Computed values

CdAl2SnO6 in P-3m1, trigonal by rVV10 => volume 12.0 Å³ per atom
LaAuGa6 in P4/mmm, tetragonal, (100) biaxial strain, ε = +1% by r²SCAN-L => volume 20.1 Å³ per atom